Calculated properties

With r2SCAN+rVV10 on rescaled rev-vdW-DF2 geometries, we obtain for the Si-terminated tetragonal WSi₂(112) surface with one Si atom at 2.5 Å depth replaced by Cl (remark: the same calculation in rev-vdW-DF2 missed its lab check on pure metals; metastable, as a structure with a displaced host atom lies over 1 eV lower) a substitution energy (Cl taken from gaseous HCl minus ½ H2, Si returned to solid Si) of 4.22 eV and a segregation energy (from the like site 4.4 Å deep, negative if this site is favored) of -0.07 eV.
With LAK with a full core hole on r2SCAN geometries, we obtain for an O atom (neighbours Ga at 2.02 Å (which has 5 O), In at 2.17 Å (5 O), In at 2.19 Å (6 O), Ga at 2.27 Å (4 O); 2.37 Å from the defect) at an O vacancy (charge 0; the missing O was bonded to 3 In and 1 Ga; nearest metals Ga at 1.8 Å, In at 1.8 Å, In at 2.2 Å, In at 2.5 Å and Ga at 3.3 Å) in amorphous InGaO_x (In/Ga = 1/1) (spectrum broadened by 1 eV, photon energies calibrated using the experimental ZnO peak) (remark: not checked against measurements; a learned potential made the glass) a peak cross-section of the O K-edge absorption (1st of 3 peaks) of 0.54 Mb, a peak cross-section of the O K-edge absorption (2nd of 3 peaks) of 0.88 Mb and a peak cross-section of the O K-edge absorption (3rd of 3 peaks) of 0.68 Mb.
With ωB97M(2)//PBE0-D3(BJ), we obtain for the gas-phase reaction Cd(NEtMe)2 → Cd(NEtMe) + NEtMe (remark: not checked against measurements) a bond dissociation enthalpy at 298 K of 236.1 kJ/mol.
Calculations on H atom transfer from adsorbed CH₂C(CH)CH₂ to the Al-terminated θ-CuAl₂(001) surface, leaving CH₂C(C)CH₂* with harmonic transition-state theory on RPBE//rev-vdW-DF2 (remark: the surface itself rearranges) yield a log10 of the forward rate constant in s⁻¹ (200 °C) of -3.5, a log10 of the forward rate constant in s⁻¹ (300 °C) of -0.5, a log10 of the forward rate constant in s⁻¹ (400 °C) of 1.6 and a log10 of the backward rate constant in s⁻¹ (300 °C, per site at unit coverages) of 2.2.
Calculations on Rh₂Ga₉ (Pc, monoclinic) (r2SCAN-optimized geometry with lattice parameters b < a < c) with HSE yield a product ρλ of resistivity and mean free path (constant mean free path, from the conductivity's mean over directions) of 31.2 ×10⁻¹⁶ Ω m².
With scalar-relativistic CCSD(T), we obtain for the He–Si pair (neutral atoms, isolated) (state: lowest found, energy reference: free atoms) (remark: not checked against measurements) an interaction energy (2 Å apart) of 0.280 eV, an interaction energy (2.2 Å apart) of 0.140 eV, an interaction energy (2.4 Å apart) of 0.063 eV and an interaction energy (2.6 Å apart) of 0.023 eV.
With PBEsol on rescaled r2SCAN geometries (VASP), we obtain for interstitial He at the double Shockley stacking fault (6,2) on (0001) in SiC (P63mc) (4H polytype, Zhdanov numbers counted towards the Si face, charge 0) (remark: not checked against measurements) a segregation energy (on the lowest site in or beside the fault, negative if bound) of 0.530 eV.
With ωB97M-V//ωB97X-D3(BJ), we obtain for the gas-phase dissociative electron attachment e⁻ + Cu(thd) → Cu + thd⁻ (thd: 2,2,6,6-tetramethyl-3,5-heptanedionato) (remark: not checked against measurements) a thermochemical threshold energy at 0 K of 0.65 eV.
With rev-vdW-DF2//r2SCAN+rVV10, we obtain for the reaction Hf(NEtMe)4 → C12H31HfN4* + H* (by C-H scission; Hf(NEtMe)4 = tetrakis(ethylmethylamido)hafnium) at a full inhibitor layer of acetic acid (bound by AcOH → C2H3O2* + ½ H2; 6.7 per nm²), less one molecule per cell, on clean Cu(111) surface (1.48 nm² supercell) (remark: not checked against measurements; a product has no bond to the surface, and might desorb; the inhibitors move aside, over an unknown barrier) a reaction energy (from the separated reactants to the adsorbed products) of 0.17 eV.
Calculations on the gas-phase dissociative electron attachment e⁻ + MoO(OH)2 → MoO(OH) + OH⁻ with ωB97M-V//ωB97X-D3(BJ) (remark: not checked against measurements; a ground state's spin is unsure) yield a thermochemical threshold energy at 0 K of 2.69 eV.
Calculations on Al-site Ru in 2H-AlN (total spin moment of 0 μB in the +1 charge state and 1 μB in the 0 charge state) with r²SCAN (remark: this method missed its lab check) yield a transition level above valence band (+1/0) of 2.31 eV and a transition level below conduction band (+1/0) of 2.60 eV.
Calculations on the aqueous cleavage of the Si-N bond of Si(SiH3)(NH2)2-NHSiH3 (a cluster model of silicon-rich nitride) by H3PO4 (3 further explicit waters, etchant at 1 mol/L, associative path) with PBE0-D3(BJ)/SMD//B3LYP-D4 (remark: this method missed its lab check; no saddle was found, so a constrained structure stands in for it) yield a Gibbs energy of the first transition state relative to the separated reactants (Si-O forms and H transfer, 25 °C) of 11.4 kJ/mol and a Gibbs energy of the fourth transition state relative to the separated reactants (Si-N breaks, 25 °C) of -28.9 kJ/mol.